Q: What does DFT-r2SCAN give for an In atom (bonded to 4 O; to 5 O without the defect; 2.37 Å from the defect) at an O vacancy holding two H (charge +2; as one H on metal and a hydroxyl; the missing O was bonded to 2 In and 1 Ga; nearest metals Ga at 1.7 Å, In at 2.0 Å, In at 2.4 Å, Ga at 3.3 Å and Zn at 3.8 Å) in low-density amorphous InGaZnO<sub>4</sub> (4.75 g/cm³) (remark: not checked against measurements; a learned potential made the glass; without the cell's charged background, about 0.2 eV higher per unit of positive charge; with the core hole its sign may differ)?
A: The In 1s XPS binding energy shift (initial-state approximation) referenced to the mean of all In sites in the defect-free film is 0.67 eV and the initial-state In 1s core-level binding energy shift relative to the same atom in the defect-free structure is 0.81 eV.